{"formula": "CH4 adsorbed on Al/Cu-terminated θ-CuAl2(101)", "xc": "rev-vdW-DF2", "remark": "this method missed its lab check on binding energies", "ΔG_ads (harmonic approximation, 200 °C, 10 Pa) [eV]": 0.65, "ΔG_ads (harmonic approximation, 300 °C, 10 Pa) [eV]": 0.80, "ΔG_ads (harmonic approximation, 400 °C, 10 Pa) [eV]": 0.94}